We ran PBEsol on Ti4W3Al intermetallic (space group No. 47) and found that its electrical resistivity at 300 K is 36.1 uOhm cm.
When Ca2Ga3 intermetallic (space group No. 71) (in the unit cell of Ca2Al3) is calculated with HISS, the theoretical bandgap is 0.00 eV.
We ran PBEsol on Zn4Sn3GeN8 (space group No. 1) and found that its bulk modulus is 154 GPa.
When CaZnMo2O8 (space group I-4) is calculated with r2SCAN, the CBM effective mass is 1.37 m₀.